crystal & symmetry & functional & ΔH_mix relative to SnC (P63mc) and GeC (P63mc) [meV atom⁻¹] & Voigt–Reuss–Hill shear modulus [GPa] & isotropic Young's modulus in the Voigt–Reuss–Hill (VRH) scheme [GPa] & maximum phonon frequency at Γ (simulation cell) [cm^-1] & ν_VRH & Vickers hardness (empirical model) [GPa] \\
\hline
trigonal SnGe5C6 & P31m & DFT (LDA) & 19.00 & 156.4 & 367.1 & 767.6 & 0.174 & 23.61 \\